{"compound": "orthorhombic GaAlBAs₃(100) slab", "space_group": "Imm2", "system": "thickness t = 11.3 Å", "method": "HSE03", "remark": "doubtful: it includes the strain energy of another functional's geometry", "surface energy [J/m2]": 0.68}